Computed values

## amorphous In2O3, O atom (neighbours In at 2.16 Å (which has 5 O), In at 2.19 Å (5 O), In at 2.24 Å (5 O); 2.52 Å from the defect) at an O vacancy holding one H (charge -1; as H on metal; the missing O was bonded to 3 In; nearest metals In at 1.4 Å, In at 1.9 Å, In at 2.3 Å, In at 3.1 Å and In at 3.8 Å)
r2SCAN ΔSCF results
remark: not checked against measurements; a learned potential made the glass; metals trap two of the electrons, and in HSE06 such forms are almost never as stable as charge +1; without the cell's charged background, about 0.2 eV higher per unit of positive charge
oxygen 1s core-level binding energy minus its mean value in the film without defects: -1.20 eV

## zincite (zinc oxide), H_i-Na_Zn pair, charge 0, atom: O with 3 Zn at 1.92 Å and 1 Na at 2.18 Å, 2.2 Å from the defect
r2SCAN ΔSCF results
remark: such values missed their lab check
O 1s BE shift vs. pristine crystal: -0.69 eV
initial-state term of ΔEB(O 1s) (defective minus perfect crystal): -0.83 eV
screening contribution to the O 1s binding-energy shift with respect to the pristine crystal: 0.14 eV

## non-crystalline InGaZnO4 formed by cooling at 270 kelvin per picosecond, O atom (neighbours Ga at 1.89 Å (which has 5 O), Ga at 1.92 Å (4 O), Zn at 1.93 Å (4 O); 3.53 Å from the defect) at interstitial H (charge -1; as H on metal; nearest metals Ga at 1.7 Å, Zn at 1.8 Å, Zn at 2.6 Å, In at 3.0 Å and Ga at 3.1 Å)
HSE06 ΔSCF on r2SCAN geometries results
remark: not checked against measurements; a learned potential made the glass; usually not the lowest form at this charge; without the cell's charged background, about 0.2 eV higher per unit of positive charge
oxygen 1s core-level binding energy minus its mean value in the film without defects: -0.21 eV

## amorphous oxide with a metal composition of In:Ga:Zn = 3:1:2, O atom (neighbours Zn at 1.83 Å (which has 3 O), Ga at 1.93 Å (5 O), In at 2.07 Å (5 O); 2.55 Å from the defect) at interstitial H (charge -1; as H on metal; nearest metals Zn at 1.7 Å, Ga at 1.8 Å, In at 2.6 Å, Ga at 3.2 Å and Zn at 3.2 Å)
LAK ΔSCF on r2SCAN geometries results
remark: not checked against measurements; a learned potential made the glass; usually not the lowest form at this charge; without the cell's charged background, about 0.2 eV higher per unit of positive charge
oxygen 1s core-level binding energy minus its mean value in the film without defects: -0.68 eV